Simulation summary

formula	space group	system	method	energy given off on taking up H2O [eV per molecule]	mass that the first step takes up as H2O [%]
NaMnP	P4/nmm, No. 129	species: H2O	DFT (r2SCAN)	1.34	22.1
P2SeSBr4	P1, No. 1	species: H2O	r²SCAN+D4	0.95	9.4
CsInTe3	P2_1/c, No. 14	species: H2O	r²SCAN+rVV10	0.71	0.0
K2NaInP2	Ibam, No. 72	species: H2O, start: crystal	r²SCAN+rVV10	1.74	6.5